First-principles data

clean W(110), SiH2I2 adsorbed on a full inhibitor layer of butanethiol (bound by BuSH → C4H9S* + ½ H2; 6.1 per nm²), 1.48 nm² periodic slab model / r2SCAN+rVV10 / closest approach of the molecule's Si to any inhibitor H atom: 3.08 Å / precursor Si height above the top non-hydrogen atom of the undisturbed layer: 2.6 Å / net Bader charge on the adsorbed molecule: 0.02 e